Computed values

cubic Li4(BH4)(NH2)3 (I2_13)
functional: r2SCAN meta-GGA
energy above the ground-state hull: 5 meV atom⁻¹
E_coh per atom: 3.30 eV atom⁻¹
crystallographic density D_x: 1.05 g/cm^3

hexagonal CuAuAl2O4 (P-6m2), free holes
functional: r²SCAN+SOC
remark: The undoped crystal's own electrons and holes change the coefficient by 10 μV/K or more up to 10¹⁸ per cm³ at 900 K, and the second set's often at heavier doping and lower temperature too. Those values hang on the gap, and on giving electrons and holes the same relaxation time. r2SCAN usually makes a gap too narrow. HSE06 gives these bands a gap of 2.11 eV
peak thermoelectric power factor per relaxation time at 300 K: 26 ×10¹⁰ W/(m K² s)
peak thermoelectric power factor per relaxation time at 600 K: 57 ×10¹⁰ W/(m K² s)
peak thermoelectric power factor per relaxation time at 900 K: 85 ×10¹⁰ W/(m K² s)

monoclinic Ag2Nb4O11 (Cc)
functional: r2SCAN meta-GGA
remark: signs depend on the cell's orientation
ionic contribution to the clamped EO tensor element r33: 72.3 pm/V
ionic contribution to the clamped EO tensor element r42: 30.0 pm/V
ionic contribution to the clamped EO tensor element r31: -17.2 pm/V
ionic contribution to the clamped EO tensor element r62: 8.40 pm/V
ionic contribution to the clamped EO tensor element r11: 7.75 pm/V
ionic contribution to the clamped EO tensor element r23: 5.28 pm/V

LiFe(PO4)(OH) (P-1), at 600 K
functional: r²SCAN+U
50% thermal conductivity accumulation frequency: 78 cm⁻¹
90% thermal conductivity accumulation frequency: 189 cm⁻¹